Calculated properties

r²SCAN gives the (100) face of CaNiCN in P4/nmm (thickness t = 5.1 Å) a ⟨dNN⟩ of 1.758 Å, a vertical distance between the film's topmost and bottommost nuclei of 3.495 Å and a minimum distance between any two atoms of 1.256 Å. r²SCAN predicts that YPt2Cu in I4/mmm has an a of 4.136 Å and a c-axis lattice parameter of 7.916 Å.